Within HLE17, Se substituting for Cu in CuBC4N4 (P-43m) (1 in 4) is found to have a total magnetic moment per cell of 1 μB and a largest local spin magnetic moment μ_spin of 0.565 μB.
Within DFT (LDA), substitutional Sn on the Ga site (Sn_Ga) in Ga1 Ge1 O3 (#162) (16.7% Sn doping) is found to have a calculated widest DOS gap near the Fermi level EF of 1.597 eV and a calculated occupied-unoccupied gap of 0.000 eV.
Within rVV10, a neutral Te vacancy (site 1 of 3) in TaW3Se5Te3 (P3m1) (48-atom cell, from the pure elements) is found to have a defect formation energy of 2.3 eV.
Cl5 Ni1 Rb2 (#107) was studied in PBEsol+SOC, where its largest local spin magnetic moment μ_spin equals 0.651 μB and its maximum magnitude of the site-projected orbital moment equals 0.019 μB.
C49-TiSi2(110) surface (13.6 Å thick) was studied in DFT-r2SCAN, where its average nearest-neighbour interatomic distance equals 2.467 Å, its geometric slab thickness excluding atomic radii equals 12.51 Å and its min. internuclear distance equals 2.370 Å.
Within DFT-HSE06, C2 Eu1(100) surface (#139) (3.8 Å thick) is found to have a largest local spin magnetic moment μ_spin of 6.831 μB.
A neutral native Ge interstitial (Ge_i) in C1 Ge9 (#8) (Ge-rich limit, 30-atom supercell) was studied in DFT-r2SCAN, where its defect formation energy equals 1.8 eV.
In1 N1 Zr2 (#11) was studied in DFT-r2SCAN, where its unit-cell edge length a equals 3.260 Å, its lattice constant b equals 4.643 Å and its unit-cell parameter c equals 9.253 Å.
Hf2N2Se (Immm) was studied in DFT-PBEsol, where its direction-averaged hole mass mh (harmonic mean) equals 0.277 mₑ, its polycrystalline shear modulus in the Voigt-Reuss-Hill approximation equals 62.60 GPa, its Hill Young's modulus EH equals 162.4 GPa, its Poisson's ratio (Hill) equals 0.297 and its longitudinal sound velocity vl (polycrystalline) equals 4.922 km s⁻¹.
Co1 Pd1 Ti2 (#65) was studied in DFT-HSE06, where its calculated Eg equals 0.0 eV.
As1 Au1 O6 Sr2 (#12) was studied in DFT (LDA) (remark: doubtful: it includes the strain energy of another functional's geometry), where its ΔEf equals -2.1 eV per atom.
Within r2SCAN+D3(BJ), Hf1 Pt4 S2 Se8 (#164) is found to have a unit-cell edge length a of 3.688 Å and a unit-cell parameter c of 27.40 Å.
Hf2 Ni1 Si3 (#69) was studied in optPBE-vdW, where its volume per atom equals 16 A^3/atom.
Neutral Cr on the Ni site (Cr_Ni) in B2 Cr2 Ni1 (#127) (40-atom cell, chemical potentials of the pure elements) was studied in DFT-r2SCAN, where its defect formation energy equals -0.2 eV.
Substitutional Cd on the Al site (Cd_Al) (site 2 of 2) in Al2 Ga1 N5 Sc2 (#160) (1/8 substitution) was studied in optB86b-vdW (remark: doubtful: the moment doesn't fit the electron count, so bands are partly filled on this k-mesh), where its total magnetic moment per cell equals 0.570 μB and its largest local spin magnetic moment μ_spin equals 0.049 μB.
AgCuAl2Te4 (I-42m) was studied in DFT (LDA), where its volume per atom equals 27 A^3/atom.
Al5 In3 P6 Sb2 (#8) was studied in mBEEF, where its DOS near EF (about ±0.4 eV) equals 0.070 states/eV per atom.
A neutral Se vacancy in Sc5Se4 (I4/m) (27-atom cell) was studied in DFT-r2SCAN, where its DOS near EF (about ±0.4 eV) equals 0.872 states/eV per atom.
Within DFT-PBEsol, the (010) surface of RuPSe (P21/c) (11.8 Å film) is found to have a work function φ of 4.8 eV.
SrCdAsI (R-3m) was studied in HSE12, where its average electron effective mass equals 0.17 mₑ.
Br1 F2 Hg1 Rb1 (#11) was studied in DFT-r2SCAN (remark: doubtful), where its direction-averaged hole mass mh (harmonic mean) equals 6.538 mₑ.
Within DFT (LDA), substitutional Sn on the Ta site (Sn_Ta) (site 2 of 2) in 6R-TaSe2 (1/8 substitution) is found to have a DOS near EF (about ±0.4 eV) of 0.516 states/eV per atom.
Cu1 In4 Pt2(11-20) surface (#166) (8.6 Å thick) was studied in DFT-PBEsol, where its work function φ equals 4.4 eV.
Ag3 As1 O8 P1 Sc1 (#8) was studied in DFT-PBEsol, where its ω_max(Γ) of the simulation cell equals 1039 cm⁻¹.
A neutral Mo interstitial in W2MoReS8 (Imm2) (24-atom cell) was studied in DFT-HSE06 (remark: doubtful: the cells may differ in a second way, such as a distortion that only some of them made, so their differences needn't come from the stated change), where its DOS near EF (about ±0.4 eV) equals 0.238 states/eV per atom.
Within DFT-PBEsol, Ca5 S1 Se3 Sr1 Te2 (#8) is found to have a ΔEf of -1.9 eV per atom.
Al6 As5 P1(100) surface (#5) (12.0 Å thick) was studied in DFT-HSE06, where its calculated Eg equals 1.7 eV.
Within r2SCAN+rVV10, a sheet of 2H-SnS2 (P-3m1) (2 layers) is found to have an average electron effective mass of 0.39 mₑ.
Within DFT-HSE06, B substituting for C (next to 3 Ti and 3 W) in Zr2WTi2C5 (R3m) (1 in 20) is found to have a DOS near EF (about ±0.4 eV) of 0.165 states/eV per atom.
Sc7 Y3 (#12) was studied in r2SCAN+rVV10, where its ΔEf equals 0.1 eV per atom.
Au1 Zn5 (#189) was studied in vdW-DF-C09 (remark: doubtful: it includes the strain energy of another functional's geometry), where its ΔEf equals -0.1 eV per atom.
Substitutional Pt on the Rh site (Pt_Rh) in Co1 Ge1 Mn1 Rh1 (#216) (1/8 substitution) was studied in DFT (LDA), where its DOS near EF (about ±0.4 eV) equals 0.599 states/eV per atom, its electron spin polarization in an energy window around EF equals -9.12 %, its total magnetic moment per cell equals 40.47 μB and its largest local spin magnetic moment μ_spin equals 3.266 μB.